DFT results

CsTl(BH4)2 (space group R-3m) / DFT (r2SCAN) / closest B–H contact distance 1.23 Å / closest Tl–H contact distance 2.91 Å / closest Cs–H contact distance 3.04 Å
Ba3Pb2MgO6 (space group P-3m1) / DFT (r2SCAN) / closest Mg–O contact distance 2.14 Å / closest Pb–O contact distance 2.14 Å / closest Ba–O contact distance 2.75 Å
Zr8CuAl2 (space group No. 123) / DFT (r2SCAN) / closest Zr–Cu contact distance 2.78 Å / closest Zr–Al contact distance 3.05 Å / Zr–Zr nearest-neighbor distance 3.08 Å
Zr3FeN (space group No. 63) / DFT (r2SCAN) / closest Zr–N contact distance 2.28 Å / closest Zr–Fe contact distance 2.64 Å
BaV2As2 (space group No. 139) / DFT (r2SCAN) / closest V–As contact distance 2.52 Å / closest Ba–As contact distance 3.43 Å
C7H4AgNO2S2 (space group No. 14) / r²SCAN+rVV10 / closest C–H contact distance 1.08 Å / closest C–N contact distance 1.32 Å / C–C nearest-neighbor distance 1.38 Å / closest O–S contact distance 1.44 Å / closest C–S contact distance 1.70 Å / closest Ag–N contact distance 2.20 Å
SmOsSi3 (space group No. 107) / DFT (r2SCAN) / closest Os–Si contact distance 2.33 Å / closest Sm–Si contact distance 3.08 Å
BaAg2In6 (space group P4/mmm) / DFT (r2SCAN) / Ag–Ag nearest-neighbor distance 2.73 Å / closest Ag–In contact distance 2.89 Å / In–In nearest-neighbor distance 3.17 Å / closest Ba–In contact distance 3.69 Å
CdMnCl6 (space group No. 166) / r²SCAN+U+rVV10 / closest Mn–Cl contact distance 2.30 Å / closest Cd–Cl contact distance 2.62 Å
Hg2PdBr8 (space group C2/m) / r²SCAN+rVV10 / closest Pd–Br contact distance 2.49 Å / closest Hg–Br contact distance 2.57 Å
Ca2Ir3As4 (space group No. 69) / DFT (r2SCAN) / closest Ir–As contact distance 2.45 Å / closest Ca–As contact distance 3.18 Å
Y3AgAl2 (space group No. 123) / DFT (r2SCAN) / closest Y–Al contact distance 3.12 Å / closest Y–Ag contact distance 3.13 Å